First-principles data

crystal; case; method; remark; result
amorphous indium gallium zinc oxide with an atomic ratio of In:Ga:Zn = 2:1:1; "In atom (bonded to 5 O; to 6 O without the defect; 2.56 Å from the defect) at an O vacancy (charge 0; the missing O was bonded to 4 In; nearest metals In at 1.9 Å, In at 2.2 Å, In at 2.6 Å, In at 2.7 Å and Zn at 3.2 Å)"; r2SCAN meta-GGA; "not checked against measurements; a learned potential made the glass; with the core hole its sign may differ"; "initial-state contribution to the In 1s binding energy shift from the average over In atoms in the defect-free film 0.07 eV; initial-state In 1s core-level binding energy shift relative to the same atom in the defect-free structure 0.25 eV"
a-InGaZnO4 model prepared by cooling at 3 K/ps; "In atom (with a share of the trapped electrons; neighbours O at 2.17, 2.20 and 2.31 Å; nearest metal In at 3.01 Å; 1.66 Å from the defect) at an O vacancy (charge 0; the missing O was bonded to 3 In; nearest metals In at 1.7 Å, In at 2.1 Å, In at 2.4 Å, Ga at 2.9 Å and Ga at 3.5 Å)"; r2SCAN meta-GGA; a learned potential made the glass; change in s-orbital occupation in the atomic sphere relative to the same atom in the defect-free structure 0.23
gas-phase oxidative addition Pt(acac)2 + HCl → PtH(acac)2Cl; acac: acetylacetonate; transition-state theory with Eckart tunneling on ωB97M-V//ωB97X-D3(BJ); "this method missed its lab check on rates; a far lower saddle may exist; may be far slower at low pressure"; "log₁₀ reaction probability per collision (100 °C, high-pressure limit) -43.3; log₁₀ reaction probability per collision (200 °C, high-pressure limit) -34.9; log₁₀ reaction probability per collision (300 °C, high-pressure limit) -29.4; log₁₀ reaction probability per collision (400 °C, high-pressure limit) -25.5"
(43-74) TB in WC-type TaN; -; RPBE; "not checked against measurements; a lower structure may exist"; ideal work of separation 3.09 J m-2
single Ir adatom on a free-standing pristine 1H-NbS2 monolayer; in the ground-state configuration; rev-vdW-DF2; counted from atoms that the guest has pushed; perpendicular distance from the mid-plane of the sheet 1.71 Å
single gas-phase pair of neutral S and Ti atoms; lowest electronic state found, head-on collision, vs. center-of-mass energy; scalar-relativistic Hartree-Fock; not checked against measurements; "closest-approach distance at 1000 eV 0.4577 Å; closest-approach distance at 3000 eV 0.299 Å"
monoclinic (P21/c) ZrO2 where Gd and Sc occupy 6.25% and 6.25% of the cation sites and compensating vacancies occupy 3.12% of the O sites; cell and ions relaxed to zero stress, single Zr28Gd2Sc2O62 SQS cell; DFT-LDA; not checked against measurements; "shortest edge length of the pseudo-cubic unit cell 5.127 Å; intermediate-length cell edge in the pseudocubic setting 5.164 Å; longest pseudocubic axis 5.265 Å"
IrF5 on Ir(111); -; rev-vdW-DF2; -; "ΔZPVE on adsorption 0 eV; adsorbate net charge from Bader charge analysis -1.15 e; Δφ on adsorption at 1.03 nm² per adsorbate 1.16 eV; harmonic ν_max of the adsorbate 588 1/cm"